{"compound": "CaNi2Cu4", "space_group": "I4/mmm", "method": "DFT-r2SCAN", "ΔEf [eV/atom]": -0.02}
{"compound": "HfSbTe4", "space_group": "C2/m", "method": "r²SCAN+rVV10", "remark": "doubtful: it includes the strain energy of another functional's geometry", "ΔEf [eV/atom]": -0.49}
{"compound": "MgCd4O5", "space_group": "I4/m", "method": "MACE-MPA-0 (machine-learned potential)", "ΔEf [eV/atom]": -1.45}
{"compound": "Ag2TeI6", "space_group": "R-3", "method": "r²SCAN+D3(BJ)", "ΔEf [eV/atom]": -0.44}